At the ωB97M-V//ωB97X-D3(BJ) level, the reactant complex of the gas-phase abstraction Ru(C2H5)Cp(CO)2 + OH → Ru(CH3CH)Cp(CO)2 + H2O (spin multiplicity 2) (remark: not checked against measurements) shows a relative enthalpy ΔH at 298 K (isolated reactants taken as zero) of -11.5 kJ/mol.
According to r2SCAN-D4//ωB97X-D3(BJ), electron-impact ion-pair formation from gas-phase Rh(CO)(N$_2$) producing Rh(CO)⁻ and N$_2$⁺ (remark: not checked against measurements) has a reaction threshold energy from thermochemistry at 0 K of 15.15 eV.